Q: What does PBEsol give for Sn substituting for Ti (next to 2 C and 1 N) in Ti4CN (space group Cmmm) (1 in 16)?
A: The ΔE_sub is 3.22 eV.

Q: What does PBE give for a Zn-on-In substitution (ZnIn) in platinum indium phosphide (Pt5InP) (space group #123) (1 in 4)?
A: The ΔE_sub is 0.06 eV.

Q: What does r2SCAN give for a Se-on-As substitution (SeAs) in rock-salt aluminum arsenide (space group #225) (1 in 27) (remark: doubtful)?
A: The ΔE_sub is -0.93 eV.

Q: What does r2SCAN give for an As-on-Si substitution (AsSi) in Ge3Si (space group #156) (1 in 9) (remark: doubtful: it includes the strain energy of another functional's geometry)?
A: The ΔE_sub is 0.54 eV.